Simulation summary

crystal  symmetry  method  remark  net moment [μB per atom]
monoclinic BiCaNaSe₃  Cm  r2SCAN+rVV10  -  0.00
LiCuO  I4/mmm  HSE06 hybrid DFT  -  0.00
triclinic SnPb₂F₆  P-1  r2SCAN+rVV10  -  0.00
rhombohedral Ga₃GeS₃  R-3m  r2SCAN+D4  -  0.00
orthorhombic BiPbAsTe  Pmm2  vdW-DF3-opt2  -  0.00
orthorhombic CdLuCsSe₃  Cmcm  r2SCAN+rVV10  -  0.00
tetragonal Cu₂NaS₂  P4mm  r2SCAN meta-GGA  -  0.00
rhombohedral HgNi₃KS₂  R-3m  r2SCAN meta-GGA  the magnetic order is undecided  0.00